Calculated properties

A W atom (in F5W; bonded to 5 F, and to O of the surface) of the adsorbed product of the step O-H* + WF6 → O-WF5* + HF on a-Al₂O₃ (7.2 OH/nm²) (θ = 0.90 nm⁻²) was studied in r2SCAN ΔSCF on r2SCAN+rVV10 geometries (remark: not checked against measurements; one small patch, and a learned potential made the glass; the surface is metastable, as it has a lower form; the product may have lower forms; less sure for a transition metal in a compound), where its initial-state part of the W 4f7/2 shift (relative to W bonded to 6 F in gaseous WF6) equals -1.85 eV.